Simulation summary

[AK13] trigonal ordered Ga₀.₅Al₀.₅P₀.₅As₀.₅ (P3m1, #156), neutral Al-on-P antisite, 36 atoms per supercell (remark: doubtful): net spin moment of the cell = 2.026 μB
[MS-B86bl] pseudobrookite-type Al₂O₅Ti, Ta on the Ti site, 1 out of 6 (remark: doubtful): net spin moment of the cell = 0.082 μB, largest spin moment on one atom = 0.202 μB
[r2SCAN+rVV10] trigonal ordered W₀.₂₅Mo₀.₇₅S₁.₅Te₀.₅ (P3m1, #156), Fe on the Mo site (site 3 of 3), 8.33% Fe doping (remark: doubtful: the moment doesn't fit the electron count, so bands are partly filled on this k-mesh): net spin moment of the cell = 2.125 μB, largest spin moment on one atom = 2.610 μB
[r2SCAN+rVV10] pseudowollastonite-type O₃SiSr, K on the Sr site (site 2 of 2), 1 out of 6: net spin moment of the cell = 1 μB, largest spin moment on one atom = 0.101 μB